Calculated properties

hexacoordinate site on the (100) face of ScF3, top Sc atom (originally bonded to 6 F) carrying 2 Br (the surface has 2 F fewer), 1.62 nm² cell by r2SCAN+rVV10 → Bader charge of the Sc atom 2.18 e, summed ligand Bader charge -1.36 e, outward movement of the Sc atom -0.27 angstrom, smallest bond length linking the scandium atom to the surface 2.01 angstrom, number of bonds still linking the Sc atom to the surface 4